Simulation summary

optB88-vdW run on tetragonal FeLaSi3 [I4mm] finished: density of states within about 0.2 eV of the Fermi level = 0.466 states/eV per atom
vdW-DF run on rhombohedral Rh3IrCaSr [R3m] finished: density of states within about 0.2 eV of the Fermi level = 1.028 states/eV per atom